Calculated properties

r2SCAN meta-GGA gives substitutional Re on the Au site at the maximum of the generalized stacking fault energy (GSFE) curve for 1/6[112̄] slip on the (111) plane in cubic Au (Fm3̄m) a Bader charge of Re at the site nearest the fault plane of 0.74 e, a nearest-neighbor distance of Re on the site nearest the fault plane of 2.807 Å, a Bader charge of Re far from the fault of 0.73 e, a Re nearest-neighbour distance far from the fault plane of 2.871 Å and a relaxation volume far from the fault of -1.8 Å3.
DFT-LDA gives h-BN-like GaN with 8.33% Yb substitution on the cation sublattice, layers constrained to be planar (fully relaxed Ga₄₄Yb₄N₄₈ supercell, one special quasi-random structure) (remark: not checked against measurements) a unit-cell parameter a of 3.334 Å and a lattice constant c of 4.648 Å.
optB88-vdW//rev-vdW-DF2 predicts that splitting of CoH(PF₃)₄* into CoH(PF₃)₃* + PF₃* on the mixed cobalt/silicon-terminated CoSi(100) surface (remark: this method puts whole depositions too far uphill) has a reaction energy for separately adsorbed reactants and products of -2.43 eV.
rev-vdW-DF2 predicts that F–P bond scission in PF* to give F* and P* on Si-terminated hexagonal MoSi₂(101̄1) has a F-P bond length in the transition state (breaking bond) of 1.83 Å, a modulus of the imaginary harmonic frequency of the transition structure on a rigid slab of 148 cm^-1, a q_ads(TS), net Bader charge of -0.85 e and a zero-point energy correction to the forward activation energy of -0.03 eV.
r2SCAN-D4//ωB97X-D3(BJ) gives gaseous HfCl(NMe2) (name: chloro(dimethylamido)hafnium) (remark: not checked against measurements; the spin-orbit correction may lower a closed shell slightly too much) a vertical IP of 6.73 eV, an adiabatic ionization energy of 6.34 eV, an electron affinity at the fixed neutral geometry of 0.51 eV and an adiabatic electron affinity (EA_a) of 0.60 eV.
r2SCAN+rVV10 predicts that a ferroelectric Pca2_1 Hf₀.₅Zr₀.₅O₂(001) film sandwiched between N-terminated VN(111) electrodes under short-circuit conditions (t_FE = 8 cation layers, ordered cations, B1-VN strained to the FE lattice, abrupt monodomain model, P vs. cubic fluorite) (remark: not checked against measurements; an electrode reconstructed) has an out-of-plane polarization P_z of the film's central structure, evaluated at zero field with cubic fluorite as the reference of 70.3 μC/cm2 and an out-of-plane strain ε_zz in the middle of the film (vs. bulk at the same in-plane lattice constants) of -0.9 %.
ωB97M-V//ωB97X-D3(BJ) gives the gas-phase dissociative ionization e⁻ + MgCp(NHMe) → Mg(NHMe) + Cp⁺ + 2 e⁻ (remark: not checked against measurements) a reaction threshold energy from thermochemistry at 0 K of 11.94 eV.
transition-state theory on ωB97M-V//r2SCAN+rVV10 gives the reaction Al(CH3)3(g) + H* → Al(CH3)2* + CH4(g) (exchange with a surface group; the molecule's C atom bonds to the surface group's H atom, and the rest of the molecule stays on the surface) at a surface P atom on H-passivated InP(001) with a 2×2 reconstruction (dimers with one H each, 1.39 nm² simulation cell) (remark: not checked against measurements) a log10 of the number of barrier crossings per second per free site from the gas at 1 Torr, 400 °C of -0.4, a log10 of the number of barrier crossings per second per free site from the gas at 1 Torr, 550 °C of -0.2, a log10 of the number of barrier crossings per second per free site from the gas at 1 Torr, 700 °C of -0.1, a log k (base 10, s⁻¹) referenced to the adsorbed state, T = 400 °C of 4.2, a log k (base 10, s⁻¹) referenced to the adsorbed state, T = 550 °C of 5.7 and a log k (base 10, s⁻¹) referenced to the adsorbed state, T = 700 °C of 6.8.
B3LYP-D4/C-PCM gives the second transition state in the aqueous cleavage of the Ge-Ge bond of Ge(GeH3)(OH)2-GeH3 (a cluster model of germanium) by HF with H3O⁺ (3 further explicit waters, etchant at 1 mol/L, its parts already together, associative path; at this point: Ge-Ge breaks and 2 H transfers) a Ge(central)–Ge(leaving) bond length of 3.566 Å and an absolute value of the imaginary frequency of 50 cm^-1.
PBEsol on HSE06 geometries predicts that a Si dangling bond (backed by three Si) (charge 0; spin moment 1 μB; 0.6 Å into the Si from the interface; nearest its centre are Si at 0.0 Å, Si at 2.3 Å and Si at 2.3 Å) in a stack of Si(001)–Al₂O₃ interface (remark: atoms' shifts narrowly missed their lab check; one small model of the interface) has a defect-induced initial-state ΔE_B(Si 2p) for one atom at a distance of 0.0 Å from the defect center of 0.14 eV, a defect-induced initial-state Si 2p binding-energy shift averaged over 2 atoms 2.3 Å from the defect center of 0.04 eV, a defect-induced initial-state ΔE_B(Si 2p) for one atom at a distance of 2.4 Å from the defect center of 0.01 eV, a defect-induced initial-state ΔE_B(O 1s) for one atom at a distance of 3.3 Å from the defect center of -0.02 eV, a defect-induced initial-state Si 2p binding-energy shift averaged over 2 atoms 3.5 Å from the defect center of 0.04 eV and a defect-induced initial-state Si 2p binding-energy shift averaged over 2 atoms 3.7 Å from the defect center of 0.01 eV.
r2SCAN+rVV10 gives an O atom (in C5H3F6O2; bonded to C, and to Si of the surface; accepting an H bond from O) of reacted hexafluoroacetylacetone (enol) (turned into C5H3F6O2 (with H from the slab, on Si)) on H-terminated Si(111) (one H per top-layer Si atom) (0.87 nm⁻² coverage) (remark: other products may be lower) a d_O-C of 1.43 Å, an interatomic distance of the O-Si bond (adsorbate to substrate) of 1.69 Å, a H-to-acceptor distance in the hydrogen bond received from oxygen of 1.90 Å and a height along the surface normal, measured from the adsorbate-free slab's topmost heavy atom of 1.7 Å.
PBE0-D3(BJ)//ωB97X-D3(BJ) gives the gas-phase dissociative ionization e⁻ + CrS → Cr⁺ + S + 2 e⁻ (remark: not checked against measurements) a reaction threshold energy from thermochemistry at 0 K of 10.15 eV.
scalar-relativistic ωB97M-V predicts that an isolated pair of neutral Cu and W atoms (lowest electronic state found, classical scattering by the repulsive part of the potential, by centre-of-mass energy) (remark: not checked against measurements) has a MTCS at 100 eV of 4.17 Å², a MTCS at 300 eV of 2.71 Å², a MTCS at 1000 eV of 1.58 Å² and a MTCS at 3000 eV of 0.895 Å².
HSE06 + transition-state theory with r2SCAN prefactors gives H_i in a-InGaZnO₄ (168-atom cell, configuration 1) (remark: a learned potential made the glass; the activation energy is too high, to judge by measurements; the highest saddle's energy is only estimated) a log10 of the defect diffusivity in cm²/s, charge +1, 100 °C of -18.4, a log10 of the defect diffusivity in cm²/s, charge +1, 200 °C of -14.5, a log10 of the defect diffusivity in cm²/s, charge +1, 300 °C of -12.0 and a log10 of the defect diffusivity in cm²/s, charge +1, 400 °C of -10.2.
ωB97M-V/C-PCM//B3LYP-D4 with no outer waters gives the aqueous-phase ligand exchange [Ga(HO₂)₂(H₂O)₄]⁺ + HO₂⁻ → [Ga(HO₂)₃(H₂O)₂] + 2 H₂O (ligand, in any protonation state: peroxide) (remark: the same calculation in ωB97M-V/SMD missed its lab check) a log10 K_assoc at T = 25 °C of 22.9.
HSE06 hybrid DFT gives a peroxide-type STH defect (q = +2) in a-InGaZnO (In/Ga/Zn = 1/3/6) (location: within a few Å of O (VBM site), original bonds: Zn 1.93 Å, Zn 2.02 Å, Zn 2.03 Å, Zn 2.13 Å) (remark: a learned potential made the glass; not checked against measurements, and a related check on crystals missed; a single hole may be bound too weakly; one site in one model; includes a lasting rearrangement of the glass; a lower form of another sort isn't counted) an effective correlation energy U of -0.93 eV.